According to r2SCAN, with faces that a learned potential relaxed and DFT didn't, alpha-Mg3Bi2 (P-3m1, no. 164) (face: (0 0 1)) has a nanoparticle formation energy ΔE_f at a size of 5 nm, using slab models relaxed only with a machine-learned interatomic potential of -0.202 eV/atom.
According to r2SCAN, with faces that a learned potential relaxed and DFT didn't, K2CuF4 (Cmce) has a nanoparticle formation energy ΔE_f at a size of 5 nm, using slab models relaxed only with a machine-learned interatomic potential of -2.515 eV/atom.
At the r2SCAN, with faces that a learned potential relaxed and DFT didn't level, α-NbO(PO4) shows a nanoparticle formation energy ΔE_f at a size of 5 nm, using slab models relaxed only with a machine-learned interatomic potential of -2.581 eV/atom.
At the r2SCAN, with faces that a learned potential relaxed and DFT didn't level, tetragonal SrZnF4 (I4_1/amd, no. 141) shows a nanoparticle formation energy ΔE_f at a size of 5 nm, using slab models relaxed only with a machine-learned interatomic potential of -3.281 eV/atom.
According to r2SCAN, with faces that a learned potential relaxed and DFT didn't, trigonal Ti3Cd2 (P-3m1, no. 164) (face: (0 0 1)) has a nanoparticle formation energy ΔE_f at a size of 5 nm, using slab models relaxed only with a machine-learned interatomic potential of 0.239 eV/atom.
According to r2SCAN, with faces that a learned potential relaxed and DFT didn't, RbNdTi2O6 (P4/mmm) has a nanoparticle formation energy ΔE_f at a size of 5 nm, using slab models relaxed only with a machine-learned interatomic potential of -3.169 eV/atom.
According to r2SCAN, with faces that a learned potential relaxed and DFT didn't, monoclinic BaAlO(BO3) (C2/c, no. 15) has a nanoparticle formation energy ΔE_f at a size of 5 nm, using slab models relaxed only with a machine-learned interatomic potential of -3.018 eV/atom.
According to r2SCAN+rVV10, with faces that a learned potential relaxed and DFT didn't, tetragonal LaScSb (I4/mmm, no. 139) (face: (0 0 1)) has a nanoparticle formation energy ΔE_f at a size of 5 nm, using slab models relaxed only with a machine-learned interatomic potential of -0.798 eV/atom.